According to PBEsol, the band of the bend of OH bonded to Ga and In (the highest in wavenumber of 4 such; one mode per cell) at the reacting site before the step O-H* + O-WF5* → (O)2WF4* + HF (earlier: WF6 binds at O-H and loses F as HF) on amorphous InGaZnO₄ surface with 6.9 OH groups per nm² (1.2 nm² per periodic cell) (remark: not checked against measurements; one small patch, and a learned potential made the glass) has an IR intensity per cell from the dynamic dipole normal to the surface of 3.4 km/mol.
At the dielectric-dependent range-separated hybrid r²SCAN level, Nb on Pt's site in free-standing monolayer 1T-PtS2 shows a highest accessible stable charge state q of 1 e and a q_min (stable charge states) of -1 e.
At the rev-vdW-DF2//r²SCAN+rVV10 level, the ligand transfer F* + AlCl(CH3)2 → Cl* + AlF(CH3)2, which hands Cl to a top Sc atom (originally bonded to 5 F; already with 1 Cl in place of as many F) on fivefold-coordinated site on ScF₃(100) (1.62 nm² slab cell) (remark: not checked against measurements; other bonds change too) shows a net reaction energy including product desorption, relative to the separated reactants of 0.19 eV, a ΔE from separated reactants to adsorbed products, prior to desorption of -1.12 eV and a reaction energy of the product desorption step of 1.31 eV.
At the r²SCAN+rVV10 level, the band of the Mo-O stretch of OH bonded to Hf and Mo (one mode per cell) at the reacting site after the step O-MoF5* + H2O → O-MoF4(OH)* + HF (earlier: MoF6 binds at O-H and loses F as HF) on hydroxyl-terminated monoclinic HfO₂(-111) with 2.3 terminal and 2.3 bridged OH per nm² (1.3 nm² per periodic cell) (remark: other bonds also changed, which the equation doesn't show; the product may have lower forms) shows an average bond length for the stretching mode of 2.009 Å, a Cartesian interatomic force constant along the bond of 11.0 eV/Å² and a weight of the assigned motion in the band of 24 %.
At the rev-vdW-DF2 level, the Hf–Br bond cleavage HfBr* → Hf* + Br* on the Hf/N-terminated (100) face of HfN (remark: this method missed its lab check) shows a forward barrier Ea,fwd, referenced to the adsorbed reactant of 0.63 eV.
According to B3LYP-D4/C-PCM with 12 explicit outer waters, [Ni(C₂H₃O₂)₃(H₂O)₃]- in aqueous media (octahedral, triplet, ligand bound by 3 carboxyl O; ligand, in any protonation state: acetate) has a mean nickel–carboxyl oxygen bond length of 2.089 Å, an average nickel–water bond length of 2.102 Å, a nHB donated to outer-shell waters of 3 and a no. of H-bonds accepted from outer H₂O of 9.
At the r²SCAN-D4/SMD//B3LYP-D4 level, the hydrolytic splitting of the B(OH)₂-OSi(OH)₃ cluster (borosilicate glass model) at its B-O linkage by H₃O⁺ in acidic aqueous solution (4 extra explicit H2O, [etchant] = 1 M, associative pathway) (remark: this method missed its lab check; the change with temperature is unreliable; probably too high, as the hydronium must stay beside the bond) shows a log10 of the pseudo-first-order Eyring rate constant per bond in s⁻¹ at 80 °C and 1 mol/L etchant of 2.7 and a log10 of the pseudo-first-order Eyring rate constant per bond in s⁻¹ at 160 °C and 1 mol/L etchant of 2.6.
According to r²SCAN+rVV10, initially bare hexagonal La2O3(0001), after adsorbing 11.6 HBr per nm² (1.20 nm² cell) (remark: a rebuilt layer, which a real surface needn't reach; from a provisional projection) has an average ICOHP per intact La–O backbond prior to modification, for raised surface La coordinated to 2 added Br of -3.43 eV and an ICOHP_avg of retained La–O back bonds following the modification step (lifted surface La coordinated by 2 introduced Br) of -3.19 eV.
At the r²SCAN+rVV10 level, the band of the symmetric Mo-Cl stretch of Cl bonded to Mo (one mode per cell) at the reacting site before the step O-MoCl4* + AlEt3 → O-MoEtCl3* + AlEt2Cl (earlier: MoCl5 binds at O-H and loses Cl as HCl) on (101)-oriented alpha-cristobalite SiO₂ with 4.9 Q3 Si-OH surface sites per nm² (1.6 nm² per periodic cell) (remark: such values missed their lab check in r2SCAN+rVV10) shows a harmonic vibrational frequency of 402 cm^-1.
According to r2SCAN, iodine trapped by the nickel vacancy in trinickel aluminide (Ni₃Al) [Pm-3m] (I with 11 Ni and 1 Al neighbors, one Al leaving its site to form the antisite Al_Ni, incl. vacancy formation, μ_I from HI consumed and H₂ released, μ_Ni from pure Ni) (remark: not checked against measurements; run without spin, though r2SCAN would give the crystal moments) has an energy of solution ΔE_sol (ZPE not included) of 3.14 eV and a heat of solution with zero-point correction of 3.16 eV.
According to r2SCAN, an In atom (bonded to 6 O; 2.55 Å from the defect) at interstitial H (charge +1; as a hydroxyl; nearest metals Ga at 2.4 Å, Ga at 2.5 Å, In at 2.5 Å, Ga at 2.6 Å and In at 2.8 Å) in amorphous In-Ga-O with In:Ga = 1:2 (remark: not checked against measurements; a learned potential made the glass; without the cell's charged background, about 0.2 eV higher per unit of positive charge; with the core hole its sign may differ) has an initial-state In 1s core-level binding energy shift relative to the In average in the defect-free film of 0.06 eV and an In 1s binding energy shift without final-state effects, relative to the same atom in the absence of the defect of 0.39 eV.
At the HSE06-D3(BJ)//r²SCAN+rVV10 level, the reaction Pd* + 2 Cl* + 2 Hacac(g) → Pd vacancy + Pd(acac)2(g) + 2 HCl(g) at a top Pd atom (originally bonded to 4 Cl) on α-PdCl2(110) (1.55 nm² cell) (remark: r2SCAN+rVV10 missed its lab check on which materials etch) shows a total reaction energy per atom removed of 4.39 eV.
According to ωB97X-D3(BJ), the encounter complex in the gas-phase protolytic reaction of W(OH)₃Cl₃ with H₂O yielding W(OH)₄Cl₂ and HCl (S = 0) has a S − ΣS(free reactants) at 298 K, 1 bar of -137.3 J/(mol K), a length of the additional H-O bond between the two reactants of 1.52 Å, a Mayer bond order of the extra hydrogen–oxygen bond connecting the two reactant fragments of 0.23 and a sum of Hirshfeld charges on the atoms of the first reactant of -0.13 e.
According to r2SCAN, the Σ3 symmetric tilt grain boundary with (111) boundary plane and [1-10] tilt axis in CsCl-type RhAl (uniaxially strained along the GB normal at 0 K with no lateral relaxation, 28-site bicrystal, minimum width 4.2 Å, GB spacing 12 Å, kinetic-energy cutoff 450 eV, strain from the length of the clean bicrystal) has a distance between the Al-Rh neighbours that the load stretches most (at the highest stress) of 3.13 Å, a largest inscribed-sphere radius at maximum stress, to the nearest nucleus of 2.3 Å and a maximum sideways shift between adjacent atoms at the stress peak of 0.0 Å.
According to r²SCAN on r²SCAN+rVV10 geometries, reacted InCl3 (inserted into a surface Ge-Si bond) on Si0.5Ge0.5(100)-(2×1), with one H on each dimer atom (coverage 0.82 per nm²) (remark: one random arrangement of the alloy; other products may be lower) has a vacuum-level shift upon adsorption (vs. the adsorbate-free surface) of 1.10 eV.
At the PBEsol on rescaled r²SCAN geometries level, N migration by the interstitial mechanism in Ta [Im-3m] (remark: the same calculation in r2SCAN missed its lab check on diffusivities) shows a migration energy for three-dimensional diffusion excluding zero-point energy of 1.51 eV and a migration energy Em for three-dimensional diffusion including r2SCAN ZPE of 1.48 eV.